{"formula": "W3Ta", "sg": "#65", "xc": "PET-OMat-S (machine-learned potential)", "formation energy [eV per atom]": -0.05}
{"formula": "Mo2Ta2O11", "sg": "#166", "xc": "PBE+D3(BJ)", "formation energy [eV per atom]": -2.38}
{"formula": "AgNaCl2", "sg": "#59", "xc": "PBE", "formation energy [eV per atom]": -1.18}
{"formula": "Ga2Zr3", "sg": "#127", "xc": "LDA", "remark": "doubtful: it includes the strain energy of another functional's geometry", "formation energy [eV per atom]": -0.61}
{"formula": "ordered In1.5Al0.5O3", "sg": "#146", "xc": "PBE+D3", "formation energy [eV per atom]": -1.91}
{"formula": "PtCs2Cl5F", "sg": "#107", "xc": "PET-MAD-S 1.6 (machine-learned potential)", "formation energy [eV per atom]": -1.67}
{"formula": "PtFeSi2", "sg": "#4", "xc": "SCAN", "remark": "doubtful: it includes the strain energy of another functional's geometry", "formation energy [eV per atom]": -0.40}
{"formula": "Ga2Cr3Nb3", "sg": "#155", "xc": "SCAN", "remark": "doubtful: it includes the strain energy of another functional's geometry", "formation energy [eV per atom]": 0.02}
{"formula": "K2AuAs", "sg": "Cmcm", "xc": "PBEsol", "formation energy [eV per atom]": -0.48}
{"formula": "Y4O3S3", "sg": "#6", "xc": "MACE-MPA-0 (machine-learned potential)", "formation energy [eV per atom]": -2.84}
{"formula": "SnGe", "sg": "Pmma", "xc": "LDA", "remark": "doubtful: it includes the strain energy of another functional's geometry", "formation energy [eV per atom]": 0.06}
{"formula": "AlLuLa2O6", "sg": "#12", "xc": "SevenNet-0 (machine-learned potential)", "formation energy [eV per atom]": -3.43}
{"formula": "orthorhombic NiGe", "sg": "Pnma", "xc": "vdW-DF-cx", "formation energy [eV per atom]": -0.28}
{"formula": "rock-salt RbBr", "sg": "Fm-3m", "xc": "PET-MAD-S 1.6 (machine-learned potential)", "formation energy [eV per atom]": -2.10, "observed": "formation enthalpy = -389 kJ/mol, or -2.02 eV/atom (298 K)"}
{"formula": "ordered Zn0.5Hg0.5Te", "sg": "#8", "xc": "r2SCAN+D3(BJ)", "remark": "doubtful: it includes the strain energy of another functional's geometry", "formation energy [eV per atom]": -0.36}
{"formula": "ordered Si0.5Ge2.5N4", "sg": "#6", "xc": "PBEsol", "remark": "doubtful", "formation energy [eV per atom]": -0.38}